Simulation summary

We ran HSE06 on r²SCAN geometries on an O atom (bonded to 1 In, 1 Ga and 2 Zn; 2.60 Å from the defect) at an O vacancy (charge 0; the missing O was bonded to 1 In, 1 Ga and 2 Zn; nearest metals Ga at 1.5 Å, Zn at 1.5 Å, In at 2.2 Å, Zn at 2.5 Å and Zn at 3.6 Å) in InGaZnO<sub>4</sub> quenched into the amorphous state at 3 K ps⁻¹ (remark: such values missed their lab check; a learned potential made the glass) and found that its oxygen-17 quadrupolar coupling C_Q is -2.80 MHz.